compound; system; functional; remark; result
FeSi-type ruthenium monosilicide; interstitial Ag atom; DFT-HSE06; the guest may have taken a host atom's site; r_min(Ag–Si), charge state q = +1 2.27 Å
baddeleyite (zirconia); Al incorporated on the Zr sublattice adjacent to C incorporated on the O sublattice, charge 0, spin 1/2, on the O site with 3 Zr at a mean 2.09 Å, about C1 symmetry, nucleus: Zr with 7 O at 2.06 to 2.29 Å and 1 C at 2.78 Å, 2.78 Å from the atom with the most spin; PBEsol on HSE06 geometries; "this charge is never the stable one; the isotropic part lacks core polarization"; Zr-91 spin-dipolar hyperfine constant A_dip (A∥ = A_iso + 2A_dip) -2.87 MHz